Computed values

Q: What does r2SCAN+D3(BJ) give for monoclinic C12Cl8N4S2 (space group C2/m)?
A: The density is 2.094 g/cm³, the mean distance to the nearest neighbour is 1.493 Å, the lattice constant a is 9.965 Å, the lattice constant b is 6.614 Å, the lattice constant c is 13.19 Å and the β of the conventional cell is 91.48 °.